Simulation summary

compound, space group, case, functional, result
Rb2Pd3Se4, Fmmm, at the lattice parameters of Cs2Pd3Se4, HSE06, min. optical phonon freq. at Γ (imag. as negative) 31.90 cm⁻¹
Nb3V3C2N4, P3m1, -, MACE-MPA-0 (machine-learned potential), min. optical phonon freq. at Γ (imag. as negative) 48.40 cm⁻¹
Zr6AuSn, Pm-3, -, PBEsol, min. optical phonon freq. at Γ (imag. as negative) 93.27 cm⁻¹; electron-phonon coupling parameter 0.225; electron mean free path at room temperature 7.400 nm
Rb2LiIrCl6, I4/m, -, PBEsol, min. optical phonon freq. at Γ (imag. as negative) 18.07 cm⁻¹